Simulation summary

Q: What does r2SCAN, for the best-conducting or the mean polarisation give for Ta3B2 (P4/mbm) (remark: above a zero of ε1 at 1.49 eV that is too damped to count)?
A: The first plasmon energy E_p (best-conducting or mean polarisation) is 23.12 eV.

Task: estimate the r2SCAN, for the best-conducting or the mean polarisation result for BiSc3Te2 (R-3m) (remark: above a zero of ε1 at 1.24 eV that is too damped to count).
Answer: first plasmon energy E_p (best-conducting or mean polarisation) 16.20 eV

Q: What does r2SCAN+rVV10, for the best-conducting or the mean polarisation give for Sc₅P₃ (P6₃/mcm) (remark: above a zero of ε1 at 1.03 eV that is too damped to count)?
A: The first plasmon energy E_p (best-conducting or mean polarisation) is 17.25 eV.

Task: estimate the r2SCAN, for the best-conducting or the mean polarisation result for Cr₂Tb₂C₃ (C2/m) (remark: above a zero of ε1 at 0.84 eV that is too damped to count).
Answer: first plasmon energy E_p (best-conducting or mean polarisation) 13.02 eV

Q: What does r2SCAN, for the best-conducting or the mean polarisation give for Sc4BiS2 (Cmcm) (remark: above a zero of ε1 at 0.40 eV that is too damped to count)?
A: The first plasmon energy E_p (best-conducting or mean polarisation) is 17.19 eV.

Task: estimate the r2SCAN, for the best-conducting or the mean polarisation result for In₅Rh₂ (C2/m).
Answer: first plasmon energy E_p (best-conducting or mean polarisation) 12.54 eV

Task: estimate the r2SCAN, for the best-conducting or the mean polarisation result for CuNbGe (P4/nmm) (remark: above a zero of ε1 at 0.31 eV that is too damped to count).
Answer: first plasmon energy E_p (best-conducting or mean polarisation) 19.49 eV

Task: estimate the r2SCAN, for the best-conducting or the mean polarisation result for InVNbC (P3̄m1) (remark: above a zero of ε1 at 0.83 eV that is too damped to count).
Answer: first plasmon energy E_p (best-conducting or mean polarisation) 17.78 eV

Task: estimate the r2SCAN, for the best-conducting or the mean polarisation result for V₄C₃ (Cmmm) (remark: above a zero of ε1 at 1.26 eV that is too damped to count).
Answer: first plasmon energy E_p (best-conducting or mean polarisation) 12.99 eV

Q: What does r2SCAN, for the best-conducting or the mean polarisation give for Sn₇Ru₃ (Im3̄m) (remark: above a zero of ε1 at 1.41 eV that is too damped to count)?
A: The first plasmon energy E_p (best-conducting or mean polarisation) is 16.56 eV.

Task: estimate the r2SCAN+rVV10, for the best-conducting or the mean polarisation result for orthorhombic NiGe (Pnma) (remark: above a zero of ε1 at 1.16 eV that is too damped to count).
Answer: first plasmon energy E_p (best-conducting or mean polarisation) 18.93 eV

Q: What does r2SCAN+rVV10, for the best-conducting or the mean polarisation give for AlNi₂Sc (Fm3̄m) (remark: above a zero of ε1 at 1.90 eV that is too damped to count)?
A: The first plasmon energy E_p (best-conducting or mean polarisation) is 15.57 eV.

Q: What does r2SCAN+rVV10, for the best-conducting or the mean polarisation give for Bi₃AsSe₂ (C2/c)?
A: The first plasmon energy E_p (best-conducting or mean polarisation) is 7.17 eV.

Q: What does r2SCAN, for the best-conducting or the mean polarisation give for half-Heusler MnPtSn (F-43m)?
A: The first plasmon energy E_p (best-conducting or mean polarisation) is 1.98 eV.

Q: What does r2SCAN, for the best-conducting or the mean polarisation give for CuCoHf₂Ge₂ (P2₁/m) (wavelength: 633, thickness: 10) (remark: above a zero of ε1 at 0.19 eV that is too damped to count)?
A: The first plasmon energy E_p (best-conducting or mean polarisation) is 18.68 eV.

Q: What does PBEsol, for the best-conducting or the mean polarisation give for La₄GeTe₃ (Cmmm) (wavelength: 633, thickness: 10) (remark: above a zero of ε1 at 1.02 eV that is too damped to count)?
A: The first plasmon energy E_p (best-conducting or mean polarisation) is 13.01 eV.